Computed values

compound; system; functional; remark; result
Si0.5Ge0.5(100) (2×1) reconstruction with one F on each atom of the dimers; "etch step (*Ge)GeF3 + F2(g) → *GeF + GeF4(g) (F2 breaking the last Ge-Ge back bond; once the site has reacted with 2 F2), 1.22 nm² cell"; RPBE//r2SCAN+rVV10; "not checked against measurements; one random arrangement of the alloy"; ΔE_rxn (separated reactants → separated products) -5.65 eV
the reaction CCHCHCHC* → CHCHCHC* + C* on Rh(100); -; r2SCAN+rVV10//rev-vdW-DF2; not checked against measurements; reaction energy for separately adsorbed reactants and products -0.42 eV
reaction Al(N(CH3)2)3I* → Al(N(CH3)2)2I* + N(CH3)2* on Al/Cu-terminated θ-CuAl2(101); -; r2SCAN+rVV10//rev-vdW-DF2; this method puts whole depositions too far uphill; reaction energy for separately adsorbed reactants and products -0.84 eV
surface reaction SiIOCH(CH3)2_ads → SiOCH(CH3)2_ads + I_ads on C54-type TiSi2(131) terminated by both Si and Ti atoms (axis convention a < b < c); -; RPBE//rev-vdW-DF2; not checked against measurements; reaction energy for separately adsorbed reactants and products -0.40 eV
reaction Co(iPr-amd)* → Co(CH3CH(CH3)NC(CH2)NCH(CH3)CH3)* + H* on Co/Si-terminated CoSi2(110); iPr-amd: N,N'-diisopropylacetamidinate; RPBE//rev-vdW-DF2; this method puts whole depositions too far uphill; reaction energy for separately adsorbed reactants and products 0.87 eV
GaN(10-10) surface with one NH2 on every surface Ga atom and one H on every surface N atom; etch step *Ga + *NH2 + HI(g) → *Ga-I + NH3(g) (HI turning NH2 into NH3), 0.99 nm² cell; rev-vdW-DF2//r2SCAN+rVV10; not checked against measurements; "ΔE (separated reactants → separated products) -0.98 eV; net energy change from separated reactants to separated products at the best site located -1.08 eV"
a-SiO2 with 4.1 OH/nm²; "reaction O-H* + O-Ni(acac)* → (O)2Ni* + Hacac (later ligand exchange; following O-H* + Ni(acac)2 → O-Ni(acac)* + Hacac; the grafted Ni is bonded to one O, one OH and one Si of the surface), 1.45 nm² cell"; ωB97M-V//r2SCAN+rVV10; "not checked against measurements; a second program differs on some of this step's energies; a structure isn't fully relaxed; one patch of a glass that a learned potential made"; pre-desorption reaction energy (to adsorbed products) 0.86 eV
vitreous Al3O3N; reaction Al-O + NH3 → Al-NH2 + H-O of one molecule with one Al-O bond, at one 1.98 Å bond picked for a low transition state, with the attacked Al bonded to 4 O and 1 N, and the leaving O to 3 Al at angles of 89° and 138° to the bond; r2SCAN on r2SCAN+rVV10 geometries; "the same calculation in r2SCAN+rVV10 missed its lab check on reaction energies; a learned potential made the glass; other bonds change too; the search is unsure in glasses with a metal; the attacked bond doesn't fully break"; energy of the product minus that of the free molecule plus the empty glass 0.74 eV
surface reaction Si2H6* → SiH3SiH2* + H* on silicon-terminated Mo3Si(110) precovered with 3.0 CO/nm²; 1.35 nm² cell; rev-vdW-DF2; "not checked against measurements; an adsorbate has partly split"; reaction energy for separately adsorbed reactants and products -0.41 eV
CHOH(ads) → COH(ads) + H(ads) on Al/Cu-terminated η2-CuAl(001) in the b < c < a axis setting; -; r2SCAN+rVV10//rev-vdW-DF2; not checked against measurements; reaction energy for separately adsorbed reactants and products 0.99 eV
the reaction SiBr2Cl* → SiBrCl* + Br* on Si-terminated HfSi(210) (axes b < c < a); -; r2SCAN+rVV10//rev-vdW-DF2; not checked against measurements; reaction energy for separately adsorbed reactants and products -0.30 eV
dissociation of adsorbed CH3CH(CH3)NCH2 into adsorbed CH3CH(CH3)NCH and H on Ni/Si-terminated NiSi(010) (b < a < c setting); -; optB88-vdW//rev-vdW-DF2; not checked against measurements; reaction energy for separately adsorbed reactants and products 0.19 eV
loss of one H atom from adsorbed HCOOH to the Ir(211) surface, leaving COOH* and H*, at a CH2CHCH2 precoverage of 1.8 per nm²; 1.09 nm² cell; optB88-vdW//rev-vdW-DF2; not checked against measurements; reaction energy for separately adsorbed reactants and products -0.89 eV
Al(CH3O)I2(ads) → Al(CH3O)I(ads) + I(ads) on Al-terminated D023-ZrAl3(110); -; RPBE//rev-vdW-DF2; this method puts whole depositions too far uphill; reaction energy for separately adsorbed reactants and products -0.13 eV
Si(100)-(2×1) slab fully Cl-capped at the dimers, one Cl per dimer atom; "etch step Cl(g) → Cl (on its neighbour Si), with none of the surface's bonds parted (the first reaction of Cl• near the Si-Si back bond of (*Si)2(*SiCl)SiCl; doped with As; As in place of a subsurface Si, two bonds from the site), 1.18 nm² cell"; HSE06-D3(BJ)//r2SCAN+rVV10; "not checked against measurements; the product is barely a minimum; without the halogen atom's spin-orbit coupling"; reaction energy from the separated reactants to the product -2.63 eV
HCHO* → HCO* + H* on Ru(0001) at a precoverage of 1.3 COD per nm²; 1.59 nm² cell, cod: 1,5-cyclooctadiene; RPBE//rev-vdW-DF2; not checked against measurements; reaction energy for separately adsorbed reactants and products -0.33 eV
vitreous TiO2; reaction Ti-O + HCl → Ti-Cl + H-O of one molecule with one Ti-O bond, lowest found in a search over such bonds; PBE0-D3(BJ) on r2SCAN+rVV10 geometries; "the same calculation in r2SCAN+rVV10 missed its lab check on reaction energies; a learned potential made the glass; the search is unsure in glasses with a metal; the attacked bond doesn't fully break"; energy of the product minus that of the free molecule plus the empty glass -0.60 eV
ScF3(100) (6-fold coordinated site); ligand transfer F* + SiCl2(CH3)2 → Cl* + SiFCl(CH3)2, which hands Cl to a top Sc atom (originally bonded to 6 F), 1.62 nm² cell; HSE06-D3(BJ)//r2SCAN+rVV10; "not checked against measurements; other bonds change too"; "ΔE_rxn (separated reactants → separated products) -0.28 eV; reaction energy with products still adsorbed, relative to the separated reactants -1.27 eV; desorption energy of the volatile product 1.00 eV"
reaction Ni(Cp)* → Ni(cyclo[CCHCHCHCH])* + H* on Si-terminated NiSi2(111) precovered with 15.6 Ni per nm²; 1.15 nm² cell; r2SCAN+rVV10//rev-vdW-DF2; this method puts whole depositions too far uphill; reaction energy for separately adsorbed reactants and products 0.75 eV
vitreous In2O3; reaction In-O + CH3OH → In-OCH3 + H-O of one molecule with one In-O bond, at one 2.19 Å bond picked as typical, with the attacked In bonded to 6 O, and the leaving O to 4 In at angles of 97°, 98° and 99° to the bond; PBE0-D3(BJ) on r2SCAN+rVV10 geometries; "the same calculation in r2SCAN+rVV10 missed its lab check on reaction energies; a learned potential made the glass; other bonds change too; the search is unsure in glasses with a metal; the molecule splits at another bond first; the attacked bond doesn't fully break"; energy of the product minus that of the free molecule plus the empty glass 2.95 eV
hydroxylated h-La2O3(0001) with 10.0 OH/nm²; "reaction O-H* + O-AlCl2* → (O)2AlCl* + HCl (later ligand exchange; following O-H* + AlCl3 → O-AlCl2* + HCl; the grafted Al is bonded to one O and one OH of the surface), 1.20 nm² cell"; r2SCAN+rVV10; "not checked against measurements; the initial surface has a lower form"; E_rxn to fully separated products 1.58 eV
a-Si3N4 (NH2 areal density = 4.3 nm⁻², NH areal density = 4.3 nm⁻²); etch step (*N)3SiF + HF(g) + HF(g) → (*N)2SiF2 + *NH + HF(g) (HF breaking the Si-N back bond, with a second HF as the proton's relay), at the Si that starts bonded to F at 1.61, N at 1.74, N at 1.74 and N at 1.75 Å, whose 1.74 Å bond breaks, 1.16 nm² cell; r2SCAN+rVV10; "not checked against measurements; its edge-sharing tetrahedra may be unusually reactive; one patch of a glass that a learned potential made; one site of one small amorphous model; the surface is metastable, as it has a lower form"; "ΔE (separated reactants → separated products) -1.23 eV; relative energy of the adsorbed product state (separated reactants = 0) -1.68 eV; desorption energy E_des of the volatile product 0.45 eV"
hydrogenated amorphous silicon carbonitride (a-SiCN:H, 21 at.% H, Si46N32C26H28 cell); reaction Si-H + HBr → Si-Br + H2 of one molecule with one Si-H bond, at one 1.49 Å bond picked for a low transition state, with the attacked Si bonded to H at 1.49, N at 1.81, C at 1.94 and C at 2.13 Å, and the leaving H to 1 Si; r2SCAN on r2SCAN+rVV10 geometries; "the same calculation in r2SCAN+rVV10 missed its lab check on reaction energies; the glass is a bond-switching model; this glass's gap and easiest reactions may be those of defects"; E(reacted glass) + E(gas-phase by-product) − E(pristine glass) − E(gas-phase reactant) -0.53 eV
InAs (110) surface, otherwise clean; reaction C2H5* + H* → C2H6(g) (recombinative desorption) at two bonded surface atoms (In-C2H5 and As-H), 1.57 nm² cell; HSE06-D3(BJ)//r2SCAN+rVV10; not checked against measurements; "E_rxn to fully separated products -0.38 eV; pre-desorption reaction energy (to adsorbed products) -0.74 eV; desorption energy of the gas-phase product 0.36 eV"
Ni–ligand bond scission in Ni(CH3NC(CH3)NCH2)* forming Ni* and CH3NC(CH3)NCH2* on Ni2Al3(10-11) with Al termination; -; rev-vdW-DF2; this method puts whole depositions too far uphill; reaction energy for separately adsorbed reactants and products -0.21 eV
reaction Zr(MeCp)(CH3)* → Zr(CH3)* + (MeCp)* on Si-terminated ZrSi2(021) (axes c < a < b); -; RPBE//rev-vdW-DF2; this method puts whole depositions too far uphill; reaction energy for separately adsorbed reactants and products 1.09 eV
H-passivated AlN(0001), except at the reaction site; reaction AlCH3(g) + NH2* → NH(AlH(CH3))* (insertion in a surface bond) at a surface Al atom, H on three top atoms in four, a neighbouring Al bears H, 1.00 nm² cell; RPBE//r2SCAN+rVV10; "not checked against measurements; the surface rearranged as it relaxed"; reaction energy relative to the separated reactants -2.74 eV
the reaction Hf(N(CH3)2)(NH2)(Cp)* → Hf(N(CH3)2)(Cp)* + NH2* on Hf/N-terminated HfN(100); -; rev-vdW-DF2; this method puts whole depositions too far uphill; reaction energy for separately adsorbed reactants and products 0.52 eV
vitreous Ga2O3; reaction Ga-O + NH3 → Ga-NH2 + H-O of one molecule with one Ga-O bond, lowest found in a search over such bonds; rev-vdW-DF2 on r2SCAN+rVV10 geometries; "the same calculation in r2SCAN+rVV10 missed its lab check on reaction energies; a learned potential made the glass; the search is unsure in glasses with a metal; the attacked bond doesn't fully break; includes a lasting rearrangement of the glass"; energy of the product minus that of the free molecule plus the empty glass -0.97 eV
loss of one H atom from adsorbed HCOOH to the Mo(110) surface, leaving HCOO* and H*, at a N(CH3)2 precoverage of 2.7 per nm²; 1.12 nm² cell; RPBE//rev-vdW-DF2; not checked against measurements; reaction energy for separately adsorbed reactants and products -1.41 eV
reaction cyclo[CCHCHCHCH]* → cyclo[CCCHCHCH]* + H* on Mo/N-terminated β-Mo2N(001); -; RPBE//rev-vdW-DF2; not checked against measurements; reaction energy for separately adsorbed reactants and products -0.04 eV
SiH3CH3* splitting into CH3* and SiH3* on the (112) facet of tetragonal MoSi2, Si-terminated, with 19.4 Mo per nm² preadsorbed; 1.24 nm² cell; r2SCAN+rVV10//rev-vdW-DF2; "not checked against measurements; an adsorbed state may be short-lived; it may split as it lands; the surface itself rearranges; the layer rearranges into a lower form than its reference"; reaction energy for separately adsorbed reactants and products -1.51 eV